Q: What does DFT-HSE06 give for rhombohedral Bi1 Mn2 S1 (space group R$\bar{3}$m)?
A: The volume per atom is 22 Å3/atom.

Q: What does DFT-PBEsol give for monoclinic Ca2 O3 Zn1 (space group C2/m)?
A: The volume per atom is 12 Å3/atom.

Task: estimate the DFT (LDA) result for tetragonal Cd1 Pb1 Sb2 (space group I$\bar{4}$2d).
Answer: volume per atom 34 Å3/atom

Q: What does AM05 give for rhombohedral Ag1 Bi1 I6 In2 (space group R3)?
A: The volume per atom is 40 Å3/atom.